r²SCAN predicts that Cu at the Σ5 (310)[001] symmetric tilt grain boundary in bcc Mo (substituting for Mo 2.1 Å from the boundary plane, one solute atom per 0.78 nm²) (remark: this method missed its lab check) has a segregation energy from a substitutional site in bulk Mo (negative if bound) of -0.34 eV.